We ran r2SCAN on ZrVFe [Imma] and found that its worst-axis resistivity scaling figure of merit ρ<sub>0</sub> × λ is 13.7 ×10⁻¹⁶ Ω m² and its current spin polarization is -7 %.